Compound; System; Functional; Remark; Minimum In–O bond length [Å]; In-O bond length (max) [Å]; Distance from surface In to the bonded Cl atom of the adsorbate [Å]
hydroxylated bixbyite In2O3(111) surface with 3.4 bridging OH groups per nm²; "surface In atom (bonded to 5 O, and to Cl of the adsorbate; 1.7 Å below the adsorbate-free surface's top heavy atom; one of 2 alike) beside reacted SiMe3Cl (split into C3H9Si (on O) and Cl (on In)), surface coverage 0.56 nm⁻²"; r2SCAN+rVV10; other products may be lower; 2.08; 2.26; 2.83